At the TASK level, amorphous In-Ga oxide (In:Ga = 1:2) (remark: a learned potential made the glass; not checked against measurements) shows an average effective electron mass of 0.305 mₑ. According to PBE0-D3(BJ)//ωB97X-D3(BJ), the gas-phase dissociative electron attachment e⁻ + In(vinyl)2 → In(vinyl) + C2H3⁻ (remark: not checked against measurements) has a thermochemical threshold at 0 K of 0.88 eV.